Computed values

r2SCAN meta-GGA run on Hg1 Li1 Mg4 Si1 (P4/mmm) finished: ratio of the second-largest to the largest principal plasma energy = 1, solar absorptivity of a planar surface = 46 %, luminous transmittance in daylight (10 nm film) = 17 %, Q_LSP (−ε′/ε″) at 300 nm = 1.27, reflectance at 300 nm = 69 %, ΔR between polarizations at 300 nm = 5 points
r2SCAN meta-GGA run on Zr2NTe2 (P-3m1) finished: ratio of the second-largest to the largest principal plasma energy = 1, solar absorptivity of a planar surface = 50 %, luminous transmittance in daylight (10 nm film) = 42 %, Q_LSP (−ε′/ε″) at 633 nm = 0.00, reflectance at 633 nm = 47 %, ΔR between polarizations at 633 nm = 17 points
r2SCAN meta-GGA run on Au4 Cs1 (P-6m2) finished: ratio of the second-largest to the largest principal plasma energy = 1, solar absorptivity of a planar surface = 42 %, Q_LSP (−ε′/ε″) at 1550 nm = 7.09, reflectance at 1550 nm = 76 %, ΔR between polarizations at 1550 nm = 62 points
r2SCAN meta-GGA run on oP10-CrB4 finished: ratio of the second-largest to the largest principal plasma energy = 0.81, solar absorptivity of a planar surface = 53 %, luminous transmittance in daylight (10 nm film) = 26 %, Q_LSP (−ε′/ε″) at 350 nm = 0.00, reflectance at 350 nm = 43 %, ΔR between polarizations at 350 nm = 18 points
r2SCAN meta-GGA run on IrBi2 (P21/c) (remark: only rough, in a semimetal) finished: ratio of the second-largest to the largest principal plasma energy = 0.99
r2SCAN meta-GGA run on Cd1 Rh1 Sr2 (Fm-3m) finished: ratio of the second-largest to the largest principal plasma energy = 1, solar absorptivity of a planar surface = 38 %, luminous transmittance in daylight (10 nm film) = 42 %, Q_LSP (−ε′/ε″) at 633 nm = 0.83, reflectance at 633 nm = 64 %, ΔR between polarizations at 633 nm = 0 points
r2SCAN meta-GGA run on Na1 Se2 Zr1 (I41/amd) finished: ratio of the second-largest to the largest principal plasma energy = 1, solar absorptivity of a planar surface = 65 %, luminous transmittance in daylight (200 nm film) = 4 %, Q_LSP (−ε′/ε″) at 555 nm = 0.00, reflectance at 555 nm = 18 %, ΔR between polarizations at 555 nm = 5 points
r2SCAN meta-GGA run on Cu1 Sn1 Zn1 (F-43m) finished: ratio of the second-largest to the largest principal plasma energy = 1, solar absorptivity of a planar surface = 26 %, luminous transmittance in daylight (10 nm film) = 19 %, Q_LSP (−ε′/ε″) at 633 nm = 0.03, reflectance at 633 nm = 46 %, ΔR between polarizations at 633 nm = 0 points
r2SCAN+rVV10 run on Ca2LaY5Te8 (C2/m) finished: ratio of the second-largest to the largest principal plasma energy = 0.91, solar absorptivity of a planar surface = 52 %, luminous transmittance in daylight (200 nm film) = 5 %, Q_LSP (−ε′/ε″) at 555 nm = 0.00, reflectance at 555 nm = 10 %, ΔR between polarizations at 555 nm = 2 points
r2SCAN meta-GGA run on Ca2Pd4Sn3 (Cmce) finished: ratio of the second-largest to the largest principal plasma energy = 0.93, solar absorptivity of a planar surface = 34 %, luminous transmittance in daylight (10 nm film) = 42 %, Q_LSP (−ε′/ε″) at 633 nm = 0.88, reflectance at 633 nm = 66 %, ΔR between polarizations at 633 nm = 2 points
r2SCAN meta-GGA run on Al1 Ir1 O6 Sr2 (Fm-3m) finished: ratio of the second-largest to the largest principal plasma energy = 1, solar absorptivity of a planar surface = 66 %, luminous transmittance in daylight (200 nm film) = 25 %, Q_LSP (−ε′/ε″) at 555 nm = 0.00, reflectance at 555 nm = 12 %
r2SCAN meta-GGA run on ordered ScSe0.5S0.5 (R3m) (remark: only rough, in a semimetal) finished: ratio of the second-largest to the largest principal plasma energy = 1